{"formula": "monoclinic CuC₄N₂H₄Cl₂", "sg": "C2/m", "case": "sheet, 3L", "xc": "DFT (LDA)", "valence band maximum below the vacuum level [eV]": 5.49}